Calculated properties

| crystal | case | functional | remark | C 1s chemical shift with respect to C bonded to 3 H and C in diethylzinc vapor [eV] |
|---|---|---|---|---|
| fluorinated m-HfO$_{2}$(001) with 7.6 bridging F/nm² | C atom (bonded to 3 H and C; C-C 1.53 Å) of intact adsorbed ZnEt2, at a coverage of 0.95/nm² | HSE06 ΔSCF on r²SCAN+rVV10 geometries | not checked against measurements; one of several forms of this termination; the surface is metastable, as it has a lower form | -0.27 |